G₀W₀@r2SCAN + r2SCAN relaxation energies run on orthorhombic silicon carbodiimide nitride (Aea2), Cd substitutional on C (remark: an unsure finite-size correction; the host's gap may be too narrow; not converged with the cell's size; not checked against measurements) finished: transition level above valence band (+3/+2) = 1.35 eV
r2SCAN run on monoclinic zirconium(IV) oxide (P21/c), Cl substitutional on O complexed with a Mg substitutional on Zr, in its lowest form at each charge (remark: one charge would lose its carrier to a band; not checked against measurements) finished: transition level above valence band (-1/-2) = 4.34 eV, pressure coefficient of the transition level's height above the valence band (-1/-2) = 17 meV/GPa, pressure coefficient of the transition level's depth below the conduction band (-1/-2) = -16 meV/GPa
G₀W₀@r2SCAN + r2SCAN relaxation energies run on α-quartz silicon(IV) oxide, S substitutional on O (remark: an unsure finite-size correction; the carriers may be the host's own; a charge may not be stable; the host's gap may be too narrow; not converged with the cell's size; not checked against measurements) finished: transition level above valence band (+2/+1) = 1.55 eV
DD-r2SCAN run on wurtzite aluminium nitride (P63mc), Be substitutional on Al complexed with H in an interstitial position, net spin 1 μB at charge -1 and 0 μB at charge -2 (remark: one charge is never the lowest (negative U); the pair isn't bound at some charges) finished: transition level above valence band (-1/-2) = 3.43 eV, transition level below conduction band (-1/-2) = 3.22 eV
HSE06 run on InAl3As4 (P-43m), I on As's site, an ordered alloy finished: transition level above valence band (+2/0) = 1.68 eV, transition level below conduction band (+2/0) = 0.47 eV
HSE06 run on monoclinic hafnium(IV) oxide (P21/c), N substitutional on O complexed with a N substitutional on O, on the O site with 4 Hf neighbours at a mean 2.20 Å and the O site with 4 Hf neighbours at a mean 2.20 Å, net spin 1 μB at charge -1 and 0 μB at charge -2, in a metastable form at charge -2 (remark: one charge is never the lowest (negative U); the pair isn't bound at some charges) finished: transition level above valence band (-1/-2) = 2.01 eV, transition level below conduction band (-1/-2) = 3.71 eV
HSE06 run on zinc-blende cadmium(II) telluride, Cu substitutional on Cd, net spin 1 μB at charge 0 and 0 μB at charge -1 finished: transition level above valence band (0/-1) = 0.22 eV, transition level below conduction band (0/-1) = 1.29 eV [experiment: CdTe (F-43m): defect level above the valence band = 146 meV (for Cu, acceptor on Cd site, 1s3/2 ground state)]
G₀W₀@r2SCAN + r2SCAN+rVV10 relaxation energies run on Al2SbAs (P-4m2), P on Al's site, an ordered alloy (remark: spin-orbit coupling matters here, and is left out; not converged with the cell's size; not checked against measurements) finished: transition level above valence band (+2/+1) = 0.43 eV, transition level above valence band (+1/0) = 0.82 eV
r2SCAN+rVV10 on r2SCAN geometries run on an extra Sr atom in amorphous SiBCN with 8% H, mean over cells' lowest sites (remark: not checked against measurements; the glass is a bond-switching model; the guest binds to a flaw of the glass in some cells; a charge between them is left out, as it didn't stay on the guest) finished: transition level above valence band (+2/0) = 0.65 eV
r2SCAN+rVV10 with HSE06 band edges run on 1T-hafnium(IV) sulfide, Pd substitutional on Hf (remark: less sure for a partly filled d or f shell; a lower state may be missing) finished: transition level above valence band (0/-1) = 1.21 eV, transition level below conduction band (0/-1) = 0.64 eV
r2SCAN run on 4H-carborundum, Mg substitutional on Si complexed with H in an interstitial position, on the quasi-cubic site of Si, net spin 2 μB at charge +1 and 1 μB at charge 0, in a metastable form at charge +1 (remark: one charge would lose its carrier to a band; this method missed its lab check) finished: transition level above valence band (+1/0) = 0.00 eV, transition level below conduction band (+1/0) = 2.61 eV
HSE06 run on rhombohedral yttrium oxide fluoride, Cr in an interstitial position (remark: a lower state may be missing; less sure for a partly filled d or f shell; the host's gap may be too narrow; this method missed its lab check) finished: transition level above valence band (+3/+2) = 2.54 eV, transition level below conduction band (+3/+2) = 4.10 eV, transition level above valence band (+2/+1) = 4.72 eV, transition level below conduction band (+2/+1) = 1.92 eV, transition level above valence band (+1/0) = 5.76 eV, transition level below conduction band (+1/0) = 0.88 eV
DD-RSH-CAM run on cubic ordered AlSb0.125As0.875 (F-43m), Sn substitutional on Sb, an ordered alloy (remark: a lower state may be missing; this method missed its lab check) finished: transition level above valence band (+1/0) = 0.13 eV, transition level below conduction band (+1/0) = 1.66 eV, transition level above valence band (0/-1) = 0.83 eV, transition level below conduction band (0/-1) = 0.96 eV
HISS run on wurtzite gallium mononitride (P63mc), Fe substitutional on Ga complexed with a N interstitial, net spin 4 μB at charge +2 and 3 μB at charge +1 (remark: may be a broken-symmetry spin state; this method missed its lab check) finished: transition level above valence band (+2/+1) = 0.54 eV, transition level below conduction band (+2/+1) = 3.52 eV
DD-r2SCAN run on Cu2O (Pn-3m), Cl on O's site next to N on O's site, in its lowest form at each charge (remark: not checked against measurements) finished: transition level above valence band (+1/0) = 0.13 eV, pressure coefficient of the transition level's height above the valence band (+1/0) = -1 meV/GPa, pressure coefficient of the transition level's depth below the conduction band (+1/0) = 22 meV/GPa
HSE06 run on α-tin(II) oxide, Mn in an interstitial position (remark: an unsure finite-size correction; a lower state may be missing; a less sure level; less sure for a partly filled d or f shell; a charge may not be stable; this method missed its lab check) finished: transition level above valence band (+2/+1) = 0.01 eV, transition level below conduction band (+2/+1) = 0.33 eV, transition level above valence band (+1/0) = 0.17 eV, transition level below conduction band (+1/0) = 0.16 eV
r2SCAN run on cubic boron nitride (F-43m), Be substitutional on B complexed with a B vacancy, in its lowest form at each charge (remark: the pair may not be bound; not checked against measurements) finished: transition level above valence band (-1/-2) = 2.18 eV, pressure coefficient of the transition level's height above the valence band (-1/-2) = 4 meV/GPa, pressure coefficient of the transition level's depth below the conduction band (-1/-2) = -1 meV/GPa
DD-RSH-CAM run on cubic ordered In0.25Al0.75P (P-43m), K substitutional on In, an ordered alloy finished: transition level above valence band (+3/+1) = 0.31 eV, transition level below conduction band (+3/+1) = 2.24 eV, transition level above valence band (+1/0) = 0.68 eV, transition level below conduction band (+1/0) = 1.87 eV, transition level above valence band (0/-1) = 1.10 eV, transition level below conduction band (0/-1) = 1.44 eV
r2SCAN+rVV10 with HSE06 band edges run on cristobalite-like germanium(IV) selenide (I-42d), Ru substitutional on Ge (remark: less sure for a partly filled d or f shell; a lower state may be missing) finished: transition level above valence band (0/-1) = 1.51 eV, transition level below conduction band (0/-1) = 0.86 eV
r2SCAN+rVV10 with HSE06 band edges run on tellurobismuthite (dibismuth tritelluride), Mo in an interstitial position (remark: a lower state may be missing; spin-orbit coupling matters here, and is left out; less sure for a partly filled d or f shell; this method missed its lab check) finished: transition level above valence band (+3/+1) = 0.77 eV, transition level below conduction band (+3/+1) = 0.08 eV
HISS run on rhombohedral lanthanum aluminium oxide (R-3c), Cr substitutional on Al, net spin 1 μB at charge +2 and 2 μB at charge +1 (remark: this method missed its lab check) finished: transition level above valence band (+2/+1) = 0.41 eV, transition level below conduction band (+2/+1) = 5.75 eV
r2SCAN run on tetragonal zirconium(IV) silicate (I41/amd), P substitutional on Si complexed with an O vacancy, in its lowest form at each charge (remark: not checked against measurements) finished: transition level above valence band (+1/0) = 4.54 eV, pressure coefficient of the transition level's height above the valence band (+1/0) = 19 meV/GPa, pressure coefficient of the transition level's depth below the conduction band (+1/0) = 9 meV/GPa
r2SCAN+rVV10 on r2SCAN geometries run on an extra Ni atom in amorphous Nb2O5, mean over cells' lowest sites (remark: not checked against measurements; a learned potential made the glass) finished: transition level above valence band (+3/+2) = 1.05 eV
rev-vdW-DF2 run on chromium atom replacing tungsten in a free-standing 2H-WTe2 monolayer (remark: its spin or shape changed in this method; such values missed their lab check) finished: transition level above valence band (0/-1) = 1.07 eV, transition level below conduction band (0/-1) = 0.03 eV, transition level relative to the vacuum level (0/-1) = -3.83 eV, transition level above valence band (-1/-2) = 1.81 eV, transition level below conduction band (-1/-2) = -0.71 eV, transition level relative to the vacuum level (-1/-2) = -3.09 eV